Calculated properties

r2SCAN+D3(BJ) gives triclinic ordered Ga0.75Al0.25P (P1, triclinic) a theoretical largest gap near EF of 1.909 eV and a theoretical electronic gap between occupied and empty levels of 1.909 eV.
DFT-LDA predicts that a (100)-oriented surface of MnP-type platinum silicide (film 8.4 angstroms in thickness) has a DOS within ~0.2 eV of EF of 0.356 states/eV per atom.
GFN1-xTB (tight binding) gives monoclinic ordered Al0.75In0.25P0.5As0.5 (Pm, monoclinic) a volume per atom of 22.6 A^3/atom.
DFT (PBE) predicts that CaCu5-type lanthanum pentanickel has a DOS within ~0.4 eV of EF of 1.111 states/eV per atom, a spin polarization near the Fermi level of -33.07 % and a largest single-site spin moment (m_max) of 0.344 μ_B.
HSEsol gives orthorhombic calcium sulfate (Pmn21, orthorhombic) a theoretical largest gap near EF of 7.732 eV and a theoretical electronic gap between occupied and empty levels of 7.732 eV.
r2SCAN meta-GGA gives a (110)-oriented surface of orthorhombic CoPt2Cu (Pmmm, orthorhombic) (film 8.6 angstroms in thickness) a net spin moment of 0.69 μB per atom.
rigid-ion Morse (force field) gives the (100) surface of TiSiO4 (Cmmm) (15.7 Å film) a specific surface energy of 1.96 J/m².
DFT (PBEsol) predicts that Cd6Se3Te2S (Cm) has a formation energy from the elements of -0.50 eV atom⁻¹.
r2SCAN+D3(BJ) gives an atomically thin sheet of orthorhombic bismuth selenide (Pnma, orthorhombic) (number of layers: 1) a conduction band minimum below the vacuum level of 4.31 eV.
DFT (PBEsol) predicts that a neutral Zn interstitial in Zn6STe5 (P-4m2) (24-atom cell) (remark: doubtful) has a total magnetization of the cell of 0.203 μ_B and a largest single-site spin moment (m_max) of 0.049 μ_B.
PBE+D3(BJ) gives a neutral Bi-on-Se antisite in Bi2O2Se (I4/mmm) (25-atom cell) (remark: doubtful) a total magnetization of the cell of 1 μ_B and a largest single-site spin moment (m_max) of 0.322 μ_B.
PBE+D3 gives an atomically thin sheet of Al3BN4 a conduction band minimum below the vacuum level of 2.04 eV.